Calculated properties

Formula, Space group, System, Method, Remark, Result
ordered In0.5Al0.25Ga0.25P, Pc, 2 + 2 superlattice, PBE, -, ρ 3.967 g/cm³; avg. NN distance rNN 2.429 Å; unit-cell parameter a 7.031 Å; b-axis length 8.104 Å; c 7.013 Å; cell angle beta (conventional cell) 109.4 deg
PdPtGeSi, Pmn21, 2 + 2 superlattice, PET-OMat-S (machine-learned potential), -, heat of formation -0.53 eV atom⁻¹
Th-Sn-Bi compound Th2Sn3Bi3, R-3m, 1 + 1 superlattice, PET-OMat-S (machine-learned potential), -, modulus of rigidity (Hill average) 17.46 GPa; modulus of elasticity (Hill average) 47.85 GPa; ν_VRH 0.370; longitudinal wave velocity of the polycrystalline aggregate 2.862 km/s; polycrystalline shear wave velocity 1.301 km/s; Debye characteristic temperature from elastic data 141.9 K
Mg3S2Se, P-3m1, -, LDA, doubtful: it includes the strain energy of another functional's geometry, heat of formation -1.48 eV atom⁻¹